Simulation summary

Q: What does DFT-r2SCAN give for RbPN2 in #122?
A: The net magnetic moment is 0.0 μB/atom.